Relaxed structures from a DFT study of Re on Al's site in InAl3As4 (P-43m)

They can include metastable forms and reference structures, such as a clean host or a free molecule. Learned potentials proposed many of the starting structures, and made any amorphous part.

A periodic cell (Al35As48In12Re), relaxed in r2SCAN:
96
Lattice="5.7807 11.5614 5.7807 5.7807 5.7807 -11.5614 -5.7807 11.5614 -5.7807" pbc="T T T"
As 1.48 18.878 -15.802
Al 0.001 14.451 -14.449
Al 2.891 17.337 -14.439
As 4.266 13.067 -13.071
As 1.501 15.834 -13.06
As 4.263 24.626 -13.07
In -0.006 11.569 -11.563
Al 2.888 14.451 -11.556
In 0.001 17.349 -11.556
In 5.782 17.348 -11.556
Al 2.894 20.221 -11.555
As -1.514 15.836 -10.052
As 4.279 15.837 -10.058
As 4.279 21.62 -10.06
As 4.313 10.014 -10.018
As 1.509 13.06 -10.049
As 7.29 13.074 -10.049
As 1.51 18.849 -10.045
As 7.288 24.627 -10.047
Re 5.784 8.657 -8.662
Al 2.891 11.554 -8.656
Al 0.001 14.454 -8.666
Al 5.782 14.455 -8.669
Al 2.892 17.335 -8.671
Al 8.671 17.335 -8.668
Al 0.001 20.232 -8.668
Al 5.781 20.23 -8.67
Al 2.89 23.111 -8.668
Al 8.67 23.112 -8.67
As 4.294 7.317 -7.317
As 7.252 10.021 -7.311
As 1.492 10.058 -7.282
As -1.515 13.068 -7.289
As 4.268 13.079 -7.292
As 1.506 15.838 -7.28
As 7.283 15.839 -7.281
As 4.265 18.855 -7.291
As 1.5 21.616 -7.279
As 7.282 21.619 -7.279
As 4.266 24.633 -7.294
Al -2.892 8.668 -5.774
Al 2.886 8.683 -5.777
In 0.004 11.573 -5.778
In 5.772 11.571 -5.779
Al -2.89 14.467 -5.78
Al 2.891 14.452 -5.775
Al 8.67 14.453 -5.779
In 5.776 17.348 -5.785
In 11.552 17.348 -5.782
In 0.003 17.355 -5.782
Al 2.888 20.233 -5.776
Al 8.665 20.223 -5.776
As 1.505 7.286 -4.274
As -1.505 10.063 -4.282
As 4.279 10.056 -4.273
As 1.513 13.069 -4.267
As 7.297 13.067 -4.269
As -1.49 15.84 -4.281
As 4.278 15.841 -4.277
As 10.059 15.833 -4.277
As 7.279 18.846 -4.271
As 1.511 18.851 -4.264
As 4.277 21.619 -4.278
Al 2.886 5.779 -2.884
Al 0 8.676 -2.888
Al 2.894 11.556 -2.888
Al 0.004 14.451 -2.888
Al 5.78 14.451 -2.894
Al -2.891 17.332 -2.902
Al 2.889 17.334 -2.886
Al 8.668 17.334 -2.898
Al -0.006 20.23 -2.889
Al 5.776 20.231 -2.889
Al 2.888 23.115 -2.89
As 1.498 4.276 -1.507
As 4.268 7.293 -1.509
As 1.504 10.06 -1.5
As -1.503 13.07 -1.507
As 4.27 13.074 -1.51
As 1.503 15.836 -1.499
As 7.282 15.837 -1.502
As 4.264 18.854 -1.51
As 1.504 21.612 -1.501
In 0.007 5.788 0.002
Al 2.889 8.672 0.002
In 5.779 11.568 0
Al 8.669 14.449 0.002
Al 2.89 14.451 0.004
In 0 17.348 0
In 5.774 17.348 -0.002
As 4.277 10.059 1.502
As 1.512 13.068 1.512
As 7.289 13.067 1.511
As 4.279 15.836 1.502
Al 5.78 14.45 2.889
As 4.266 13.075 4.267

A periodic cell (Al35As48In12Re, charge -2, atomic moments summing to 1.2 μB), relaxed in r2SCAN:
96
Lattice="5.7807 11.5614 5.7807 5.7807 5.7807 -11.5614 -5.7807 11.5614 -5.7807" pbc="T T T"
As 1.522 18.941 -15.786
Al 2.888 11.563 -14.452
Al 0.003 14.478 -14.448
Al 2.889 23.07 -14.432
As 1.499 15.864 -13.059
As 4.274 18.845 -13.064
In 0.013 11.568 -11.571
Al 2.882 14.455 -11.58
In 5.777 17.339 -11.563
In -0.05 17.384 -11.584
In 5.772 23.134 -11.555
In 5.731 11.517 -11.548
Al -2.892 14.447 -11.545
Al 2.897 20.238 -11.546
As 4.267 9.993 -10.061
As 1.524 13.065 -10.062
As 4.284 15.817 -10.057
As 1.515 18.831 -10.051
As 7.286 24.639 -10.053
As -1.507 15.821 -10.043
As 7.293 18.833 -10.044
As 4.291 21.616 -10.04
Re 5.767 8.681 -8.668
Al 2.896 11.509 -8.7
Al 0.007 14.432 -8.688
Al 5.783 14.409 -8.672
Al 2.888 17.319 -8.676
Al 0.002 20.218 -8.681
Al 5.785 20.233 -8.67
Al 2.901 23.122 -8.667
Al 2.898 5.796 -8.635
As 4.267 7.334 -7.301
As 1.504 10.039 -7.281
As 7.312 9.955 -7.322
As 4.276 13.025 -7.293
As -1.488 13.054 -7.315
As 1.516 15.81 -7.286
As 7.281 15.816 -7.285
As 4.274 18.834 -7.297
As 10.048 18.839 -7.285
As 1.505 21.613 -7.287
As 7.279 21.614 -7.303
As 4.275 24.643 -7.286
In 0.01 5.782 -5.77
Al 2.881 8.631 -5.773
Al -2.884 8.67 -5.782
In 5.838 11.489 -5.82
In 0 11.552 -5.793
Al -2.881 14.422 -5.788
Al 2.904 14.411 -5.787
Al 8.688 14.458 -5.762
In 0.006 17.327 -5.786
In 5.788 17.336 -5.776
Al 2.895 20.22 -5.786
Al 8.662 20.243 -5.786
In -5.724 11.625 -5.733
As 4.277 10.043 -4.284
As -1.504 10.058 -4.282
As 1.512 13.049 -4.267
As 7.291 13.06 -4.275
As -1.49 15.824 -4.289
As 4.279 15.817 -4.28
As 10.062 15.865 -4.275
As 1.512 18.838 -4.273
As 7.287 18.839 -4.274
As 4.287 21.608 -4.294
As 1.499 7.274 -4.238
Al 0 2.88 -2.878
Al 2.878 5.746 -2.878
Al -0.015 8.665 -2.892
Al 2.895 11.528 -2.892
Al -2.907 11.584 -2.915
Al -0.002 14.439 -2.89
Al 5.787 14.433 -2.886
Al 2.893 17.32 -2.89
Al 0.012 20.227 -2.878
Al 5.788 20.221 -2.891
Al 2.904 23.103 -2.895
As 1.5 4.263 -1.492
As -1.517 7.302 -1.522
As 4.272 7.272 -1.514
As 1.501 10.038 -1.495
As 4.262 13.058 -1.509
As 1.499 15.832 -1.494
As 7.277 15.82 -1.497
As 4.272 18.837 -1.511
As -1.511 18.855 -1.512
As 1.508 21.619 -1.503
Al 2.878 8.633 0.008
In 5.774 11.552 0.003
Al 2.89 14.443 0.01
As 1.506 7.244 1.507
As 4.274 10.032 1.502
As 7.285 13.049 1.511
As 4.276 15.833 1.508
Al 2.901 11.54 2.901

A periodic cell (Al35As48In12Re, charge -1, atomic moments summing to 0.6 μB), relaxed in r2SCAN:
96
Lattice="5.7807 11.5614 5.7807 5.7807 5.7807 -11.5614 -5.7807 11.5614 -5.7807" pbc="T T T"
In 0.034 17.395 -17.295
As 1.51 18.897 -15.748
Al 2.888 11.558 -14.448
Al 0.001 14.473 -14.447
As 4.272 13.064 -13.066
As 1.506 15.853 -13.058
In 0.002 11.578 -11.568
Al 2.885 14.455 -11.566
In -0.038 17.395 -11.605
Al 2.922 20.229 -11.555
In 5.78 23.139 -11.555
In 5.754 11.534 -11.53
As 1.499 13.083 -10.053
As 4.287 15.836 -10.065
As -1.504 15.851 -10.062
As 1.511 18.846 -10.066
As 4.227 10.012 -10.043
As 7.299 18.848 -10.04
As 4.291 21.625 -10.047
As 7.29 24.641 -10.045
Al 2.887 5.787 -8.663
Re 5.775 8.728 -8.692
Al 2.866 11.549 -8.679
Al -2.889 11.553 -8.667
Al 5.784 14.438 -8.674
Al -0.011 14.459 -8.677
Al 2.885 17.334 -8.686
Al 8.683 17.335 -8.656
Al 5.782 20.239 -8.67
Al 2.896 23.124 -8.67
As 4.289 7.351 -7.368
As 7.316 9.984 -7.309
As 1.486 10.055 -7.285
As -1.512 13.07 -7.288
As 4.27 13.055 -7.301
As 1.507 15.834 -7.29
As 7.281 15.834 -7.282
As 4.264 18.85 -7.303
As 10.05 18.851 -7.275
As 1.5 21.622 -7.288
As 7.272 21.622 -7.294
As 4.267 24.647 -7.289
Al 2.887 2.894 -5.768
In 0 5.785 -5.777
Al -2.888 8.673 -5.777
Al 2.891 8.658 -5.802
In 5.813 11.528 -5.825
In -0.004 11.565 -5.78
Al -2.888 14.44 -5.756
Al 2.896 14.437 -5.792
Al 8.675 14.457 -5.77
In 5.77 17.346 -5.786
In 0.01 17.354 -5.789
Al 2.891 20.235 -5.785
Al 8.636 20.228 -5.782
As 1.52 7.275 -4.269
As -1.494 10.046 -4.276
As 4.28 10.055 -4.298
As 1.515 13.064 -4.275
As 7.286 13.061 -4.277
As -1.477 15.841 -4.283
As 4.274 15.827 -4.283
As 10.058 15.851 -4.28
As 7.267 18.841 -4.271
As 1.514 18.854 -4.269
As 4.277 21.625 -4.288
Al -0.001 2.89 -2.872
Al 2.886 5.762 -2.878
Al 0.007 8.652 -2.893
Al 5.784 8.671 -2.909
Al 2.893 11.539 -2.901
Al -2.873 11.56 -2.89
Al 5.782 14.443 -2.891
Al 0.013 14.451 -2.889
Al -2.874 17.317 -2.879
Al 2.893 17.332 -2.891
Al 0.008 20.239 -2.881
Al 5.772 20.232 -2.892
As 1.504 4.271 -1.484
As 4.275 7.292 -1.518
As 1.507 10.044 -1.502
As -1.487 13.068 -1.508
As 4.261 13.066 -1.518
As 1.506 15.843 -1.494
As 7.28 15.831 -1.502
As 4.265 18.848 -1.508
As -1.508 18.86 -1.508
As 1.502 21.627 -1.491
Al 2.889 8.656 0.005
In 0.015 11.568 0.001
In 5.778 11.57 -0.001
Al 2.893 14.45 0.007
As 1.515 7.27 1.513
As 4.28 10.053 1.503
As 7.284 13.066 1.517
As 4.277 15.837 1.509

A periodic cell (Al35As48In12Re, charge +1, atomic moments summing to 0.8 μB), relaxed in r2SCAN:
96
Lattice="5.7807 11.5614 5.7807 5.7807 5.7807 -11.5614 -5.7807 11.5614 -5.7807" pbc="T T T"
As 1.491 18.888 -15.789
Al 0.001 14.446 -14.449
Al 2.903 17.325 -14.419
As 4.266 13.058 -13.059
As 1.502 15.828 -13.057
In -0.007 11.571 -11.558
Al 2.892 14.448 -11.546
In 0.027 17.346 -11.549
Al 2.903 20.21 -11.541
As -1.511 15.848 -10.068
As 4.279 15.842 -10.059
As 4.282 21.621 -10.061
As 4.308 10.012 -10.007
As 1.508 13.063 -10.046
As 7.291 13.081 -10.049
As 1.509 18.852 -10.04
As 7.293 24.629 -10.043
Re 5.781 8.661 -8.667
Al -2.893 11.563 -8.669
Al 0.002 14.464 -8.668
Al 5.783 14.463 -8.669
Al 2.896 17.335 -8.665
Al 0.002 20.235 -8.661
Al 5.784 20.23 -8.668
Al 2.891 23.107 -8.669
Al 8.671 23.108 -8.668
Al 2.88 11.572 -8.638
As 4.288 7.325 -7.328
As 7.256 10.013 -7.326
As 1.491 10.063 -7.278
As -1.516 13.078 -7.287
As 4.269 13.087 -7.291
As 1.502 15.844 -7.281
As 7.285 15.842 -7.282
As 4.265 18.86 -7.292
As 1.502 21.618 -7.279
As 7.283 21.622 -7.273
As 4.266 24.632 -7.296
Al -2.892 8.674 -5.767
Al 2.878 8.703 -5.764
In -0.001 11.585 -5.772
In 5.746 11.579 -5.776
Al 8.668 14.446 -5.789
Al -2.881 14.487 -5.794
Al 2.888 14.463 -5.773
In 11.528 17.35 -5.787
In 0.006 17.365 -5.783
In 5.771 17.351 -5.789
Al 2.889 20.237 -5.773
Al 8.658 20.209 -5.789
As 1.504 7.288 -4.281
As -1.501 10.065 -4.276
As 4.28 10.059 -4.268
As 1.516 13.073 -4.269
As 7.296 13.054 -4.283
As -1.491 15.842 -4.282
As 4.28 15.843 -4.277
As 10.059 15.828 -4.281
As 1.512 18.855 -4.262
As 7.279 18.851 -4.271
As 4.274 21.625 -4.272
Al 2.891 5.789 -2.896
Al 0.004 8.674 -2.885
Al 2.89 11.563 -2.882
Al 5.78 14.449 -2.9
Al 0.009 14.454 -2.889
Al -2.879 17.348 -2.919
Al 2.891 17.338 -2.886
Al 8.657 17.321 -2.917
Al -0.001 20.238 -2.886
Al 5.772 20.236 -2.888
As 1.501 4.283 -1.513
As 4.266 7.295 -1.511
As 1.504 10.059 -1.501
As -1.503 13.075 -1.507
As 4.273 13.075 -1.511
As 1.506 15.838 -1.502
As 7.281 15.84 -1.506
As -1.512 18.846 -1.512
As 4.261 18.862 -1.508
As 1.505 21.632 -1.485
In 0.033 5.8 -0.005
Al 2.896 8.679 0
In 0.007 11.569 0.005
In 5.78 11.572 0
Al 2.893 14.453 0.001
Al 8.668 14.451 -0.006
In 0.005 17.35 0
In 5.771 17.352 -0.009
As 4.281 10.061 1.505
As 1.512 13.073 1.51
As 7.292 13.075 1.509
As 4.279 15.84 1.5
Al 2.887 11.555 2.886
Al 5.782 14.456 2.882
As 4.269 13.078 4.26

A periodic cell (Al17As24In6Re, charge +2, net moment 2 μB), relaxed in HSE06:
48
Lattice="-5.7807 -5.7807 5.7807 -5.7807 5.7807 5.7807 -5.7807 0 -11.5614" pbc="T T T"
As -7.262 1.55 -7.324
Al -8.657 -2.827 -5.807
In -11.529 0.014 -5.8
In -5.714 -0.008 -5.772
Al -8.687 2.953 -5.751
As -7.278 -1.491 -4.287
As -10.056 1.517 -4.29
As -10.094 -4.223 -4.228
As -13.046 -1.543 -4.226
Re -11.566 -2.88 -2.881
Al -8.644 0.038 -2.945
Al -2.89 -0.013 -2.892
Al -11.563 2.895 -2.892
Al -5.784 2.887 -2.869
Al -14.481 0.035 -2.837
As -10.076 -1.542 -1.551
As -7.264 -4.27 -1.511
As -4.268 -1.516 -1.51
As -13.073 1.523 -1.493
As -7.29 1.49 -1.503
As -10.051 4.254 -1.506
Al -8.643 -2.946 0.023
In -11.599 0.016 0.015
In -5.778 -0.02 -0.013
In -0.066 -0.008 -0.013
Al -8.661 2.875 0.004
As -10.057 -4.266 1.524
As -13.068 -1.489 1.526
As -7.294 -1.509 1.491
As -10.04 1.48 1.494
As -4.298 1.51 1.51
As -7.291 4.266 1.507
Al -2.909 -0.011 2.829
Al -5.782 -2.894 2.867
Al -8.672 -0.025 2.89
Al -11.54 2.886 2.874
Al -5.806 2.885 2.905
Al -14.438 -0.009 2.953
As -7.289 -4.264 4.258
As -10.051 -1.51 4.285
As -4.279 -1.494 4.259
As -7.306 1.482 4.287
As -4.287 4.286 4.287
Al -8.701 -2.942 5.76
In -11.563 -0.019 5.788
Al -8.684 2.875 5.78
As -10.055 1.49 7.285
As -7.293 4.258 7.286

A periodic cell (Al17As24In6Re, charge -2, net moment 2 μB), relaxed in HSE06:
48
Lattice="-5.7807 -5.7807 5.7807 -5.7807 5.7807 5.7807 -5.7807 0 -11.5614" pbc="T T T"
As -7.276 -1.47 -10.039
Al -8.659 0.053 -8.636
As -10.022 -1.504 -7.279
As -7.301 1.596 -7.285
Al -8.633 -2.929 -5.8
In -5.832 0.045 -5.814
Al -8.711 2.851 -5.761
In -11.508 -5.733 -5.749
As -10.043 -4.18 -4.272
As -7.276 -1.515 -4.279
As -10.084 1.461 -4.253
Re -11.565 -2.896 -2.891
Al -5.787 -2.888 -2.885
Al -8.7 -0.058 -2.866
Al -2.893 0.005 -2.889
Al -11.564 2.871 -2.892
As -7.279 -4.27 -1.484
As -10.041 -1.615 -1.508
As -4.279 -1.501 -1.492
As -13.041 1.461 -1.528
As -7.31 1.515 -1.526
As -10.068 4.307 -1.523
Al -8.654 -2.875 0.036
In -11.523 -0.077 -0.038
In -5.808 0.011 -0.002
Al -8.695 2.912 -0.019
As -10.06 -4.283 1.508
As -13.103 -1.501 1.496
As -10.072 1.516 1.493
As -4.286 1.51 1.486
As -7.287 4.28 1.496
As -7.269 -1.498 1.552
Al -11.587 -2.881 2.856
Al -5.76 -2.883 2.924
Al -8.673 0.035 2.89
Al -14.467 0.053 2.856
Al -5.78 2.892 2.888
As -10.075 -1.5 4.23
As -7.287 -4.283 4.274
As -7.275 1.514 4.291
As -4.287 4.265 4.279
Al -8.69 -2.876 5.748
In -5.816 -0.077 5.814
In -11.538 0.007 5.779
Al -8.651 2.912 5.803
As -7.302 -1.61 7.285
As -10.04 1.513 7.304
Al -8.645 -0.056 8.644

A periodic cell (Al17As24In6Re, charge +4), relaxed in HSE06 with forces of up to 0.20 eV/Å left:
48
Lattice="-5.7807 -5.7807 5.7807 -5.7807 5.7807 5.7807 -5.7807 0 -11.5614" pbc="T T T"
As -7.187 1.608 -7.364
Al -8.621 -2.799 -5.848
In -11.504 0.042 -5.829
In -5.669 -0.056 -5.722
Al -8.718 2.984 -5.72
As -7.29 -1.51 -4.271
As -10.048 1.503 -4.282
As -13.066 4.245 -4.269
As -10.169 -4.166 -4.183
As -13.022 -1.553 -4.197
Re -11.566 -2.848 -2.882
Al -2.888 -0.029 -2.893
Al -8.615 0.053 -2.944
Al -11.558 2.886 -2.896
Al -5.79 2.882 -2.847
As -10.106 -1.55 -1.571
As -7.279 -4.243 -1.536
As -4.262 -1.514 -1.509
As -13.074 1.512 -1.506
As -7.279 1.484 -1.481
As -10.056 4.241 -1.511
Al -8.617 -2.949 0.047
In -11.622 0.045 0.046
In -5.755 -0.019 -0.005
Al -8.65 2.871 0.013
As -10.057 -4.243 1.533
As -13.059 -1.499 1.532
As -7.279 -1.495 1.487
As -10.014 1.473 1.497
As -4.28 1.533 1.537
As -7.294 4.269 1.504
Al -5.777 -2.895 2.844
Al -2.932 -0.053 2.801
Al -8.673 -0.046 2.891
Al -11.514 2.879 2.869
Al -5.833 2.874 2.907
Al -14.409 -0.049 2.983
As -7.29 -4.239 4.247
As -10.066 -1.499 4.289
As -4.288 -1.505 4.256
As -7.332 1.472 4.288
As -4.284 4.268 4.27
Al -8.729 -2.947 5.732
In -5.895 5.724 5.711
In -11.587 -0.017 5.776
Al -8.695 2.871 5.774
As -10.069 1.484 7.265
Al -8.734 0.051 8.728

A periodic cell (Al17As24In6Re, charge -4), relaxed in HSE06:
48
Lattice="-5.7807 -5.7807 5.7807 -5.7807 5.7807 5.7807 -5.7807 0 -11.5614" pbc="T T T"
As -7.281 -1.463 -10.032
Al -8.661 0.038 -8.587
As -7.271 1.649 -7.366
As -10.038 -1.495 -7.196
In -5.849 0.058 -5.873
Al -8.713 2.817 -5.753
In -11.45 -5.704 -5.679
Al -8.694 -2.923 -5.656
As -7.225 -1.49 -4.269
As -10.116 1.446 -4.235
As -10.167 -4.086 -4.077
As -13.08 -1.612 -4.14
Al -8.591 0.023 -2.89
Al -2.887 0.03 -2.888
Al -11.581 2.885 -2.851
Re -11.481 -2.602 -2.615
As -7.224 -4.269 -1.517
As -15.841 -1.49 -1.484
As -4.282 -1.474 -1.497
As -13.139 1.563 -1.492
As -7.252 1.598 -1.508
As -10.041 4.304 -1.506
As -9.711 -1.372 -1.32
In -12.168 -0.768 -0.76
In -5.826 0.018 0.005
Al -8.544 -2.903 0.051
Al -8.756 2.855 0.055
As -10.236 1.365 1.322
As -10.053 -4.269 1.474
As -4.292 1.505 1.512
As -7.295 4.28 1.506
As -13.145 -1.517 1.553
As -7.254 -1.469 1.609
Al -8.741 0.132 2.818
Al -11.465 2.854 2.822
Al -11.539 -2.825 2.857
Al -14.483 0.084 2.853
Al -5.774 2.913 2.916
Al -5.759 -2.856 2.973
As -10.004 -1.476 4.24
As -7.271 -4.286 4.314
As -7.294 1.527 4.29
Al -8.652 -2.855 5.809
In -11.545 -0.018 5.758
Al -8.664 2.933 5.801
In -5.891 -0.083 5.866
As -10.1 1.546 7.279
Al -8.68 0.021 8.637

A periodic cell (Al17As24In6Re, charge -3, net moment 1 μB), relaxed in HSE06:
48
Lattice="-5.7807 -5.7807 5.7807 -5.7807 5.7807 5.7807 -5.7807 0 -11.5614" pbc="T T T"
As -7.278 -1.465 -10.018
Al -8.666 0.038 -8.597
As -7.315 1.633 -7.305
As -10.042 -1.485 -7.206
In -5.821 0.05 -5.865
In -11.496 -5.705 -5.688
Al -8.669 -2.895 -5.683
Al -8.74 2.837 -5.704
As -7.219 -1.475 -4.267
As -10.127 1.441 -4.214
As -10.113 -4.132 -4.13
As -13.125 -1.557 -4.149
Al -8.585 0.033 -2.872
Al -2.878 0.033 -2.882
Al -11.574 2.886 -2.839
Re -11.545 -2.676 -2.679
As -7.215 -4.269 -1.512
As -15.84 -1.468 -1.461
As -4.27 -1.473 -1.499
As -13.115 1.552 -1.483
As -7.247 1.595 -1.497
As -10.028 4.302 -1.506
As -9.739 -1.434 -1.383
In -12.173 -0.81 -0.803
In -5.808 0.019 0.003
Al -8.544 -2.901 0.054
Al -8.748 2.853 0.067
As -10.232 1.365 1.324
As -10.041 -4.27 1.479
As -13.111 -1.515 1.544
As -4.292 1.512 1.523
As -7.287 4.282 1.514
As -7.259 -1.458 1.592
Al -8.743 0.133 2.818
Al -11.457 2.853 2.821
Al -11.527 -2.838 2.863
Al -14.452 0.064 2.867
Al -5.774 2.924 2.931
Al -5.766 -2.843 2.956
As -10.001 -1.478 4.247
As -7.273 -4.263 4.316
As -7.295 1.528 4.293
Al -8.666 -2.854 5.812
In -11.541 -0.02 5.763
Al -8.661 2.938 5.801
In -5.884 -0.071 5.855
As -10.108 1.564 7.272
Al -8.713 0.063 8.654

A periodic cell (Al17As24In6Re, charge +3, net moment 1 μB), relaxed in HSE06 with forces of up to 0.16 eV/Å left:
48
Lattice="-5.7807 -5.7807 5.7807 -5.7807 5.7807 5.7807 -5.7807 0 -11.5614" pbc="T T T"
As -7.255 1.587 -7.367
As -10.056 4.275 -7.283
Al -8.651 -2.821 -5.837
In -11.507 0.014 -5.811
In -5.685 -0.029 -5.749
Al -8.686 2.963 -5.735
As -7.292 -1.499 -4.291
As -10.052 1.513 -4.294
As -10.093 -4.183 -4.19
As -13.058 -1.57 -4.198
Al -8.63 0.051 -2.95
Re -11.563 -2.872 -2.886
Al -2.887 -0.025 -2.896
Al -11.556 2.888 -2.898
Al -5.781 2.882 -2.858
Al -14.491 0.048 -2.836
As -10.064 -1.564 -1.583
As -7.27 -4.263 -1.526
As -4.259 -1.526 -1.517
As -13.067 1.52 -1.503
As -7.279 1.484 -1.498
As -10.053 4.244 -1.508
Al -8.63 -2.953 0.029
In -11.614 0.016 0.018
In -5.763 -0.026 -0.02
In -0.086 -0.033 -0.047
Al -8.654 2.867 0.002
As -10.056 -4.26 1.527
As -13.061 -1.497 1.535
As -7.284 -1.507 1.481
As -10.023 1.464 1.487
As -4.283 1.515 1.517
As -7.293 4.258 1.507
Al -5.779 -2.896 2.849
Al -2.905 -0.031 2.811
Al -8.67 -0.048 2.886
Al -11.53 2.876 2.86
Al -5.814 2.868 2.908
Al -14.432 -0.029 2.963
As -7.283 -4.258 4.246
As -4.277 -1.5 4.243
As -10.055 -1.509 4.287
As -7.322 1.464 4.291
Al -8.709 -2.951 5.741
In -11.573 -0.023 5.785
Al -8.687 2.866 5.779
As -10.063 1.482 7.276
As -7.281 4.247 7.281

A periodic cell (Al17As24In6Re, net moment 2 μB), relaxed in HSE06:
48
Lattice="-5.7807 -5.7807 5.7807 -5.7807 5.7807 5.7807 -5.7807 0 -11.5614" pbc="T T T"
As -7.301 -1.489 -10.035
As -10.069 -1.518 -7.263
As -7.365 1.566 -7.313
Al -8.619 -2.875 -5.797
In -5.763 0.057 -5.847
Al -8.727 2.906 -5.76
In -11.578 -5.723 -5.719
In -11.578 -0.058 -5.722
As -7.242 -1.471 -4.313
As -10.075 1.494 -4.263
As -9.983 -4.214 -4.242
As -13.111 -1.564 -4.194
Re -11.566 -2.934 -2.889
Al -8.641 0.007 -2.917
Al -2.892 0.001 -2.89
Al -11.565 2.893 -2.891
As -10.015 -1.569 -1.587
As -7.247 -4.276 -1.514
As -4.27 -1.512 -1.507
As -13.052 1.497 -1.515
As -7.282 1.517 -1.524
As -10.043 4.287 -1.528
In -11.547 -0.059 -0.063
Al -8.638 -2.903 -0.013
In -5.795 -0.007 -0.013
Al -8.674 2.893 -0.012
As -10.039 -4.27 1.489
As -13.057 -1.516 1.484
As -7.291 -1.507 1.508
As -10.057 1.476 1.468
As -4.317 1.502 1.515
As -7.291 4.271 1.508
Al -11.549 -2.892 2.874
Al -5.798 -2.892 2.905
Al -14.405 0.001 2.884
Al -8.673 0.001 2.889
Al -2.939 0 2.9
Al -11.541 2.89 2.859
Al -5.805 2.889 2.922
As -7.306 -4.268 4.293
As -10.052 -1.51 4.27
As -7.29 1.474 4.312
As -4.322 4.307 4.311
Al -8.706 -2.902 5.797
In -11.546 -0.008 5.789
Al -8.67 2.891 5.795
As -10.065 1.516 7.303
Al -8.705 0.009 8.697

A periodic cell (Al17As24In6Re), relaxed in HSE06 with forces of up to 0.20 eV/Å left:
48
Lattice="-5.7807 -5.7807 5.7807 -5.7807 5.7807 5.7807 -5.7807 0 -11.5614" pbc="T T T"
In -5.792 0.005 -11.544
As -7.27 1.54 -7.304
Al -8.665 -2.871 -5.787
In -5.769 0.003 -5.802
Al -8.682 2.907 -5.771
As -10.08 -4.238 -4.251
As -7.271 -1.496 -4.285
As -10.067 1.504 -4.281
As -13.04 -1.539 -4.228
Re -11.565 -2.909 -2.887
Al -14.46 0.006 -2.869
Al -8.666 0.007 -2.912
Al -2.892 0.001 -2.891
Al -11.565 2.895 -2.89
As -10.084 -1.542 -1.552
As -7.269 -4.282 -1.504
As -4.274 -1.506 -1.504
As -13.062 1.506 -1.497
As -7.28 1.503 -1.517
As -10.048 4.268 -1.507
Al -8.666 -2.903 -0.009
In -11.547 -0.005 -0.013
In -5.791 -0.009 -0.009
Al -8.664 2.884 -0.005
As -10.054 -4.279 1.494
As -13.062 -1.487 1.499
As -7.292 -1.512 1.499
As -1.515 -1.508 1.506
As -10.05 1.5 1.499
As -4.296 1.497 1.505
As -7.286 4.278 1.503
Al -11.557 -2.889 2.877
Al -5.789 -2.89 2.902
Al -14.451 0.005 2.896
Al -8.672 -0.007 2.89
Al -2.894 0.005 2.886
Al -11.553 2.889 2.883
Al -5.793 2.889 2.898
As -7.293 -4.279 4.287
As -10.05 -1.515 4.279
As -4.284 -1.489 4.281
As -7.296 1.5 4.282
As -4.292 4.282 4.285
Al -8.678 -2.904 5.793
In -11.551 -0.009 5.784
In -5.797 -0.005 5.789
Al -8.681 2.884 5.788
As -10.066 1.502 7.297

A periodic cell (Al17As24In6Re, charge -2), relaxed in HSE06:
48
Lattice="-5.7807 -5.7807 5.7807 -5.7807 5.7807 5.7807 -5.7807 0 -11.5614" pbc="T T T"
As -7.289 -1.483 -10.02
Al -8.702 0.009 -8.616
As -7.343 1.553 -7.294
As -10.044 -1.532 -7.233
Al -8.61 -2.918 -5.755
In -5.804 0.034 -5.83
Al -8.718 2.863 -5.783
In -11.518 -5.74 -5.712
In -11.589 -0.083 -5.689
As -7.24 -1.504 -4.267
As -9.993 -4.216 -4.236
As -13.041 -1.612 -4.157
As -10.057 1.475 -4.242
Re -11.558 -2.998 -2.87
Al -14.44 -0.04 -2.892
Al -8.661 -0.04 -2.869
Al -2.884 0.012 -2.881
Al -11.557 2.865 -2.881
As -10.054 -1.613 -1.605
As -7.243 -4.286 -1.5
As -4.265 -1.5 -1.485
As -13.049 1.474 -1.513
As -7.287 1.527 -1.514
As -10.038 4.292 -1.522
In -11.508 -0.085 -0.076
Al -8.654 -2.879 -0.032
In -5.803 0.005 0.004
Al -8.68 2.905 0
As -10.035 -4.278 1.486
As -13.063 -1.526 1.471
As -7.288 -1.513 1.528
As -10.062 1.489 1.489
As -4.302 1.496 1.522
As -7.278 4.285 1.507
Al -11.55 -2.888 2.867
Al -5.781 -2.892 2.933
Al -14.408 0.011 2.858
Al -8.661 0.026 2.9
Al -11.533 2.886 2.891
Al -5.793 2.885 2.912
As -7.296 -4.279 4.316
As -10.035 -1.516 4.27
As -7.262 1.487 4.314
As -4.305 4.276 4.288
Al -8.669 -2.876 5.836
In -11.519 0.002 5.792
Al -8.645 2.902 5.805
As -10.041 1.524 7.315

A periodic cell (Al17As24In6Re, charge -1, net moment 3 μB), relaxed in HSE06:
48
Lattice="-5.7807 -5.7807 5.7807 -5.7807 5.7807 5.7807 -5.7807 0 -11.5614" pbc="T T T"
As -7.271 -1.479 -10.027
Al -8.66 0.045 -8.637
As -10.018 -1.509 -7.271
As -10.069 4.261 -7.264
As -7.322 1.588 -7.245
Al -8.602 -2.915 -5.814
In -5.803 0.037 -5.801
In -11.519 -5.742 -5.74
In -11.583 -0.078 -5.744
Al -8.723 2.866 -5.725
As -10.005 -4.19 -4.291
As -7.257 -1.52 -4.277
As -10.078 1.449 -4.235
Re -11.556 -2.892 -2.879
Al -14.436 -0.062 -2.899
Al -8.671 -0.062 -2.862
Al -2.882 -0.011 -2.879
Al -11.554 2.874 -2.88
Al -5.798 2.886 -2.906
As -7.265 -4.276 -1.478
As -9.99 -1.615 -1.46
As -4.264 -1.515 -1.485
As -13.028 1.45 -1.524
As -7.297 1.5 -1.513
As -10.054 4.3 -1.513
In -11.52 -0.078 -0.019
In -5.79 -0.003 0.002
Al -8.68 2.898 -0.008
Al -8.619 -2.907 0.073
As -10.052 -4.294 1.524
As -13.086 -1.507 1.512
As -10.056 1.498 1.497
As -4.282 1.503 1.5
As -7.28 4.268 1.507
As -7.25 -1.501 1.559
Al -5.748 -2.894 2.926
Al -14.447 0.045 2.878
Al -8.663 0.018 2.901
Al -11.547 2.881 2.9
Al -5.781 2.881 2.903
As -10.074 -1.504 4.243
As -7.273 -4.292 4.279
As -7.271 1.497 4.307
Al -8.707 -2.908 5.732
In -11.535 -0.004 5.794
Al -8.646 2.897 5.814
As -7.335 -1.613 7.26
As -10.031 1.498 7.314
